Calculated properties

r²SCAN+rVV10 run on tetragonal (P42/nmc) Hf0.5Zr0.5O2 with Sr on 3.12% of the cation sites and W on 3.12% of the cation sites, stress-free, one quasi-random Hf15Zr15SrWO64 cell finished: effective coordination number of Sr = 7.9, mean Sr bond length = 2.423 Å, effective coordination number of Hf = 6.5, mean Hf bond length = 2.136 Å, effective coordination number of Zr = 6.6, mean Zr bond length = 2.148 Å